Calculated properties

Task: estimate the PET-OMAD-S (machine-learned potential) result for a neutral H interstitial in Pt3NiGeSi3 in Pm (32-atom cell, from the pure elements).
Answer: ΔEf 1.0 eV

Task: estimate the GGA-PBE result for the (100) facet of NiFe intermetallic in #12 (4.1 Å thick film).
Answer: surface formation energy 2.0 J/m^2

Task: estimate the GGA-PBE result for the (100) facet of Hf₅C₂N₃ in #166 (5.6 Å thick film).
Answer: N(E) within ~0.2 eV of EF 0.529 states/eV per atom

Q: What does r²SCAN give for Ga substituting for Fe in BaFe2Al9 in P6/mmm (1 in 4)?
A: The N(E) within ~0.4 eV of EF is 0.253 states/eV per atom.

Task: estimate the GGA-PBE result for HfSiC₂ in #156.
Answer: conduction-band effective mass 0.77 mₑ

Task: estimate the GGA-PBEsol result for the titanium molybdenum silicide TiMoSi₄ in #22 (remark: doubtful: it includes the strain energy of another functional's geometry).
Answer: formation energy -0.6 eV/atom

Q: What does LDA give for a bismuth dopant on a germanium site in alpha-quartz GeO₂ in #154 (16.7% Bi substitution)?
A: The calculated largest gap near EF is 2.249 eV and the calculated energy separation between the highest filled and lowest empty states is 0.102 eV.
Experiment gives undoped GeO2 (hexagonal, quartz type, P3121) a band gap of 6.6 eV.

Q: What does LDA give for an isolated sheet of tungsten molybdenum telluride WMoTe₄ in #6 (number of layers: 2)?
A: The N(E) within ~0.2 eV of EF is 0.243 states/eV per atom.

Q: What does r2SCAN+rVV10 give for the (110) facet of HfTiGe₂Si₂ in #22 (6.4 Å thick film)?
A: The surface formation energy is 1.8 J/m^2.

Task: estimate the PW91 result for the (001) facet of Ti₆GaAl₅ intermetallic in #12 (11.8 Å thick film).
Answer: N(E) within ~0.2 eV of EF 0.880 states/eV per atom

Task: estimate the LDA result for Sc₂CO in #166.
Answer: N(E) within ~0.2 eV of EF 0.085 states/eV per atom

Task: estimate the r²SCAN result for the (11-20) facet of indium gallium phosphide InGaP₂ in #156 (10.0 Å thick film).
Answer: mean nearest-neighbour (NN) spacing 2.388 Å, slab thickness between the outermost nuclei 8.622 Å and shortest nearest-neighbor distance 2.298 Å

Q: What does PET-OMAD-S (machine-learned potential) give for a neutral missing silicon atom (next to 2 Si, 4 Ti and 2 Zr) in zirconium titanium silicide ZrTi₃Si₈ in #38 (36-site supercell, all Δμ = 0 relative to the elemental phases)?
A: The ΔEf is 1.2 eV.

Q: What does GGA-PBE give for the (100) facet of barium silver arsenide BaAg₂As₂ in #139 (9.0 Å thick film)?
A: The E_vac − EF is 3.1 eV.

Task: estimate the r2SCAN+D3(BJ) result for an arsenic dopant on a tellurium site (site 3 of 6) in BiSb₃Te₆ in #1 (site fraction 1/18).
Answer: ΔE_sub 0.9 eV

Q: What does SevenNet-l3i5 (machine-learned potential) give for Ga5AlSiAs5 in R3 (far pair)?
A: The pair association energy (negative favors association) is 0.024 eV.

Task: estimate the WC result for the (10-11) facet of hexagonal diamond Si (slab thickness 10.3 Å, H-passivated).
Answer: calculated band gap 0.8 eV
In experiments on bulk Si (4H, P63/mmc), the optical gap is 1.2 eV (single crystal).

Q: What does r²SCAN give for the (001) facet of TiPt₈ intermetallic in #139 (7.9 Å thick film)?
A: The calculated band gap is 0.0 eV.

Q: What does GGA-PBEsol give for a vanadium dopant on a titanium site in GeTiO₄ in #65 (site fraction 1/4)?
A: The total magnetic moment per cell is 0.999 Bohr magnetons and the max. atomic spin moment ms is 0.813 Bohr magnetons.

Task: estimate the GGA-PBE result for the (0001) facet of alpha-quartz SiO₂ in #152 (5.5 Å thick film).
Answer: VBM depth below vacuum 8.3 eV
In experiments on SiO2 (amorphous), the ionisation energy is 9.4 eV.

Task: estimate the optB86b-vdW result for a sheet of β-GaSe in P63/mmc (1 layer).
Answer: EA 3.9 eV
When GaSe (phase not stated) is measured, the electron affinity is 3.35 eV.

Q: What does GGA-PBE give for the (001) facet of sodium antimonide NaSb in #14 (11.2 Å thick film)?
A: The VBM depth below vacuum is 3.5 eV.

Q: What does optB86b-vdW give for an isolated sheet of Mo₃Se₅Te in #8 (1-layer) (remark: doubtful)?
A: The VBM depth below vacuum is 5.3 eV.

Q: What does CHGNet 0.3.0+D3(BJ) (machine-learned potential) give for the (10-10) surface of Rb2SnF6 in P-3m1 (21.4 Å film)?
A: The surface formation energy is 0.3 J/m^2.

Task: estimate the GGA-PBE result for the (111) facet of B32 LiZn (17.8 Å thick film).
Answer: surface formation energy 0.7 J/m^2

Q: What does GGA-PBE give for the (001) facet of TiO₂-II (7.4 Å thick film)?
A: The surface formation energy is 1.1 J/m^2.
When TiO2 (rutile, P42/mnm) is measured, the mean surface energy is 2.2 J/m² (calorimetry).

Q: What does GGA-PBE give for the (100) surface of FeNiB2 in Pmn21 (9.2 Å film) (remark: doubtful)?
A: The E_vac − EF is 5.2 eV.

Q: What does GGA-PBEsol give for the (0001) facet of beta-Si₃N₄ (4.4 Å thick film)?
A: The EA is 4.8 eV.
In the lab, Si3N4 (amorphous) shows an electron affinity of 2 eV.

Task: estimate the WC+SOC result for W₂PtCuAl₈ intermetallic in #123.
Answer: N(E) within ~0.4 eV of EF 0.187 states/eV per atom

Q: What does MACE-MPA-0 (machine-learned potential) give for the (111) surface of bcc Fe in Im-3m (4.9 Å film)?
A: The surface formation energy is 2.7 J/m^2.
In the lab, Fe (Im-3m) shows a mean surface energy of 2.1 J/m² (generally measured just below the melting point).

Task: estimate the LDA result for Sb substituting for Ge (site 1 of 4) in GeSi2 in P3m1 (1 in 12).
Answer: calculated largest gap near EF 0.366 eV and calculated energy separation between the highest filled and lowest empty states 0.000 eV

Q: What does r²SCAN give for the (100) surface of Sc3Al2N5 in C2/m (10.4 Å film)?
A: The EA is 3.2 eV.